DFT results

vdW-DF2 gives the (100) face of SrAg2GaSi [#107] (t_film = 8.9 Å) a work function φ of 3.38 eV.

DFT-r2SCAN gives the (0001) face of HgBi2 [#164] (t_film = 10.7 Å) a work function φ of 4.35 eV.

DFT-PBEsol gives the (110) face of PdNi3 [#123] (t_film = 3.6 Å) a work function φ of 5.16 eV.

DFT-PBEsol gives the (11-20) surface of AuGa [P63/mmc] (7.7 Å film) a work function φ of 4.41 eV.

rev-vdW-DF2 predicts that a sheet of ZrTe2 [P63mc] (2 layers) (remark: doubtful: the result may have an error that comes from the set-up or the analysis) has a work function φ of 5.07 eV.

DFT-HSE06 gives the (11-20) surface of V3WAl2C2 [P3m1] (7.3 Å film) a work function φ of 3.84 eV.

r²SCAN+SOC gives a (0001) film of Pt2Au (about 14 Å thick ({111} on the underlying cubic axes), with Ir for the outermost Pt) a work function φ of 5.83 eV.

DFT-PBEsol gives the (001) face of Hf2Ir [#139] (t_film = 10.4 Å) a work function φ of 4.27 eV.